DFT results

CsRbCd2MnTe4 (space group Ima2, #46), (1 0 0) slab by r2SCAN+rVV10 => surface energy 0.3 J m⁻²
ordered In0.25Ga0.75N (space group Pmn21, #31) by PBEsol, with HSE06's band energies => acoustic phonon contribution to electron resistivity (to the nearest 5%) 15 %, electron transport relaxation time τ_e 180 fs, μ_n from full matrix elements, maximum over axes 1900 cm²/Vs, n-type Seebeck coefficient magnitude predicted by that model for 10¹⁸ carriers/cm³ 230 μV K⁻¹, n-type density-of-states effective mass from HSE06 bands 0.17 m₀, product of the electron mobility and the 3/2 power of the relative DOS effective mass 130 cm²/Vs
Cu3Au3Nb2Se8 (space group P222, #16) by r2SCAN => bulk modulus 36 GPa
MgInN2 (space group I-42d, #122) by G₀W₀@r2SCAN => Fermi-level band narrowing in r2SCAN-based single-shot GW 9 %, occupied bandwidth from G₀W₀ on top of r²SCAN 5.28 eV, G0W0 quasiparticle weight at the Fermi level (r2SCAN starting point) 0.53
Y2ThRu6 (space group C2/c) by r2SCAN => bulk modulus 178 GPa
In6S7 (space group P21/m) by Boltzmann equation in r2SCAN => wave-like tunneling fraction of the lattice thermal conductivity at room temperature from the Boltzmann transport equation with r2SCAN 41.16 %, highest-to-lowest directional ratio of lattice thermal conductivity κ_l at room temperature obtained by solving the BTE with r2SCAN force constants 2.32, minimum principal component of κ_ph(300 K) from the BTE at the r²SCAN level 0.44 W m-1 K-1, average phonon broadening relative to mode frequency at room temperature from the BTE with the r2SCAN functional 6.02 %, directionally averaged lattice thermal conductivity κ_L at room temperature from the r2SCAN phonon BTE 0.68 W m-1 K-1
ordered OsGa2.5Al0.5 (space group Cmm2, #35), temperature: 300 by HSE06 => HSE06 BTE lattice thermal conductivity κ_L in the best-conducting direction at room temperature 7.46 W m-1 K-1, isotropic average of κ_l at room temperature in the absence of isotopic disorder (HSE06 Boltzmann transport calculation) 6.81 W m-1 K-1, 4ph share of the total scattering rate of heat-carrying phonons at room temperature (HSE06 phonon BTE) 3.9 %, phonon MFP at 50% of cumulative κ_L at room temperature from the HSE06 Boltzmann transport equation 83.6 nm, lattice thermal conductivity along the a axis at room temperature from the Boltzmann transport equation with HSE06 7.08 W m-1 K-1, κ_L along b at room temperature (BTE, HSE06) 7.46 W m-1 K-1
Lu2Ir5InB2 (space group P4/mbm) by PBEsol => shear modulus 97 GPa, elastic modulus (E) 253 GPa
ordered In0.5Ga0.5F3 (space group Pn-3, #201) by r2SCAN => ion-clamped dielectric constant (r²SCAN) 2.16
Cu2O (space group Pn-3m, #224) by HSE06 => calculated smallest direct band-gap energy E_g,dir 2.06 eV; vs measured: band gap 2.0 eV (cuprite)
ScTa2S6 (space group P-31m, #162) by r2SCAN+rVV10 => transport spin polarization (negative if minority spins dominate) 0.00 %, rms electron velocity at the Fermi level 3.29 10⁵ m/s, smallest principal value of the plasma frequency tensor 1.05 eV, bulk resistivity times mean free path, ρ_0λ 28.3 10⁻¹⁶ Ω m², best-axis ρλ product 20.5 10⁻¹⁶ Ω m², worst-axis ρλ product 123.5 10⁻¹⁶ Ω m²
ScTi4N5 (space group C2/m, #12) by r2SCAN with the coupling to phonons => γ (r2SCAN, with SOC correction if any) 13.38 mJ/(mol K²)